At the HSE06 ΔSCF on r2SCAN+rVV10 geometries level, a Hf atom (in C9H23HfN3; bonded to 3 N, and to 2 O of the surface) of the adsorbed product of the step O-Hf(NEtMe)3* + O → O-Hf(NEtMe)2(NMeCHMe)* + OH (earlier: Hf(NEtMe)4 binds at O-H and loses NEtMe as HNEtMe) on monoclinic HfO2(-111) hydroxylated to 2.3 bridged and 2.3 terminal OH groups/nm² (coverage 0.76 per nm²) (remark: its lab check passed, but had no case like this; the product may have lower forms; less sure for a transition metal in a compound) shows a XPS chemical shift of Hf 4f7/2 from the substrate component of -1.09 eV.